orthorhombic Gd<sub>2</sub>TiO<sub>5</sub> by r2SCAN+U (remark: without scattering by spins) → lattice thermal conductivity along a at 300 K by the Boltzmann equation in r2SCAN+U 5.27 W/(m K), lattice thermal conductivity along b at 300 K by the Boltzmann equation in r2SCAN+U 9.48 W/(m K), lattice thermal conductivity along c at 300 K by the Boltzmann equation in r2SCAN+U 5.60 W/(m K), lattice thermal conductivity in its best direction at 300 K by the Boltzmann equation in r2SCAN+U 9.48 W/(m K), mean lattice thermal conductivity with one isotope of each element at 300 K by the Boltzmann equation in r2SCAN+U 6.83 W/(m K)
cubic perovskite RbUO<sub>3</sub> by r2SCAN+U (remark: without scattering by spins) → lattice thermal conductivity along a at 300 K by the Boltzmann equation in r2SCAN+U 8.59 W/(m K), lattice thermal conductivity along b at 300 K by the Boltzmann equation in r2SCAN+U 8.59 W/(m K), lattice thermal conductivity along c at 300 K by the Boltzmann equation in r2SCAN+U 8.59 W/(m K), lattice thermal conductivity in its best direction at 300 K by the Boltzmann equation in r2SCAN+U 8.59 W/(m K), mean lattice thermal conductivity with one isotope of each element at 300 K by the Boltzmann equation in r2SCAN+U 8.63 W/(m K)
BiMnAlO<sub>5</sub> (#55) by r2SCAN+U (remark: without scattering by spins) → lattice thermal conductivity along a at 300 K by the Boltzmann equation in r2SCAN+U 4.95 W/(m K), lattice thermal conductivity along b at 300 K by the Boltzmann equation in r2SCAN+U 4.80 W/(m K), lattice thermal conductivity along c at 300 K by the Boltzmann equation in r2SCAN+U 4.68 W/(m K), lattice thermal conductivity in its best direction at 300 K by the Boltzmann equation in r2SCAN+U 4.95 W/(m K), mean lattice thermal conductivity with one isotope of each element at 300 K by the Boltzmann equation in r2SCAN+U 4.83 W/(m K)
Cu<sub>2</sub>NiO<sub>2</sub> (#15) by r2SCAN+U (remark: without scattering by spins) → lattice thermal conductivity along a at 300 K by the Boltzmann equation in r2SCAN+U 4.55 W/(m K), lattice thermal conductivity along b at 300 K by the Boltzmann equation in r2SCAN+U 3.21 W/(m K), lattice thermal conductivity along c at 300 K by the Boltzmann equation in r2SCAN+U 6.81 W/(m K), lattice thermal conductivity in its best direction at 300 K by the Boltzmann equation in r2SCAN+U 8.80 W/(m K), mean lattice thermal conductivity with one isotope of each element at 300 K by the Boltzmann equation in r2SCAN+U 5.58 W/(m K)
orthorhombic SmCrO<sub>3</sub> by r2SCAN+U (remark: without scattering by spins) → lattice thermal conductivity along a at 300 K by the Boltzmann equation in r2SCAN+U 8.63 W/(m K), lattice thermal conductivity along b at 300 K by the Boltzmann equation in r2SCAN+U 9.78 W/(m K), lattice thermal conductivity along c at 300 K by the Boltzmann equation in r2SCAN+U 9.75 W/(m K), lattice thermal conductivity in its best direction at 300 K by the Boltzmann equation in r2SCAN+U 9.78 W/(m K), mean lattice thermal conductivity with one isotope of each element at 300 K by the Boltzmann equation in r2SCAN+U 9.57 W/(m K)
ordered W<sub>0.5</sub>Mo<sub>0.5</sub>O<sub>2</sub> (#65) by r2SCAN+U (remark: without scattering by spins) → lattice thermal conductivity along a at 300 K by the Boltzmann equation in r2SCAN+U 25.72 W/(m K), lattice thermal conductivity along b at 300 K by the Boltzmann equation in r2SCAN+U 27.41 W/(m K), lattice thermal conductivity along c at 300 K by the Boltzmann equation in r2SCAN+U 66.48 W/(m K), lattice thermal conductivity in its best direction at 300 K by the Boltzmann equation in r2SCAN+U 66.48 W/(m K), mean lattice thermal conductivity with one isotope of each element at 300 K by the Boltzmann equation in r2SCAN+U 41.15 W/(m K)
AlCrCl<sub>6</sub> (#5) by r2SCAN+U+rVV10 (remark: without scattering by spins) → lattice thermal conductivity along a at 300 K by the Boltzmann equation in r2SCAN+U 10.29 W/(m K), lattice thermal conductivity along b at 300 K by the Boltzmann equation in r2SCAN+U 10.15 W/(m K), mean lattice thermal conductivity with one isotope of each element at 300 K by the Boltzmann equation in r2SCAN+U 7.37 W/(m K), lattice thermal conductivity in r2SCAN+U with dispersion forces at 300 K in the best direction 10.3 W/(m K)
Sr<sub>2</sub>Co(SO<sub>3</sub>)<sub>3</sub> (#2) by r2SCAN+U (remark: without scattering by spins) → lattice thermal conductivity along a at 300 K by the Boltzmann equation in r2SCAN+U 1.34 W/(m K), lattice thermal conductivity along b at 300 K by the Boltzmann equation in r2SCAN+U 1.03 W/(m K), lattice thermal conductivity along c at 300 K by the Boltzmann equation in r2SCAN+U 1.46 W/(m K), lattice thermal conductivity in its best direction at 300 K by the Boltzmann equation in r2SCAN+U 1.55 W/(m K), mean lattice thermal conductivity with one isotope of each element at 300 K by the Boltzmann equation in r2SCAN+U 1.30 W/(m K)
Cu<sub>2</sub>NiSiO<sub>5</sub> (#12) by r2SCAN+U (remark: without scattering by spins) → lattice thermal conductivity along a at 300 K by the Boltzmann equation in r2SCAN+U 7.38 W/(m K), lattice thermal conductivity along b at 300 K by the Boltzmann equation in r2SCAN+U 5.82 W/(m K), lattice thermal conductivity along c at 300 K by the Boltzmann equation in r2SCAN+U 10.64 W/(m K), lattice thermal conductivity in its best direction at 300 K by the Boltzmann equation in r2SCAN+U 10.99 W/(m K), mean lattice thermal conductivity with one isotope of each element at 300 K by the Boltzmann equation in r2SCAN+U 7.11 W/(m K)
LN-type ZnTiO<sub>3</sub> by r2SCAN+U → lattice thermal conductivity along a at 300 K by the Boltzmann equation in r2SCAN+U 5.37 W/(m K), lattice thermal conductivity along b at 300 K by the Boltzmann equation in r2SCAN+U 5.37 W/(m K), lattice thermal conductivity along c at 300 K by the Boltzmann equation in r2SCAN+U 5.95 W/(m K), lattice thermal conductivity in its best direction at 300 K by the Boltzmann equation in r2SCAN+U 5.95 W/(m K), free path beyond which half of the heat is carried at 300 K by the Boltzmann equation in r2SCAN+U 35.4 nm, mean lattice thermal conductivity with one isotope of each element at 300 K by the Boltzmann equation in r2SCAN+U 5.61 W/(m K)
Ni<sub>7</sub>(PO<sub>4</sub>)<sub>6</sub> (#2) by r2SCAN+U (remark: without scattering by electrons or spins; metallic, and in good metals electrons carry most of the heat; the lattice part leaves out scattering by electrons, so may be too high) → lattice thermal conductivity along a at 300 K by the Boltzmann equation in r2SCAN+U 2.89 W/(m K), lattice thermal conductivity along b at 300 K by the Boltzmann equation in r2SCAN+U 2.45 W/(m K), lattice thermal conductivity along c at 300 K by the Boltzmann equation in r2SCAN+U 2.29 W/(m K), lattice thermal conductivity in its best direction at 300 K by the Boltzmann equation in r2SCAN+U 2.90 W/(m K), mean lattice thermal conductivity with one isotope of each element at 300 K by the Boltzmann equation in r2SCAN+U 2.48 W/(m K)
Rb<sub>5</sub>GdMo<sub>4</sub>O<sub>16</sub> (#10) by r2SCAN+U (remark: without scattering by spins) → lattice thermal conductivity along a at 300 K by the Boltzmann equation in r2SCAN+U 0.65 W/(m K), lattice thermal conductivity along b at 300 K by the Boltzmann equation in r2SCAN+U 0.70 W/(m K), lattice thermal conductivity along c at 300 K by the Boltzmann equation in r2SCAN+U 0.72 W/(m K), lattice thermal conductivity in its best direction at 300 K by the Boltzmann equation in r2SCAN+U 0.72 W/(m K), mean lattice thermal conductivity with one isotope of each element at 300 K by the Boltzmann equation in r2SCAN+U 0.69 W/(m K)